First-principles data

Formula  Case  Method  Remark  Indium-115 isotropic HFC constant [MHz]  Axial component of the ¹¹⁵In hyperfine tensor, (A∥ − a_iso)/2 [MHz]
InP  sodium substituting for indium (Na_In), charge -1, spin 1/2, about C3v symmetry, nucleus: In with 4 P at 2.55 to 2.56 Å, 6.18 Å from the atom with the most spin, mean of 3 alike  HSE06  the isotropic part lacks core polarization  -0.65  4.16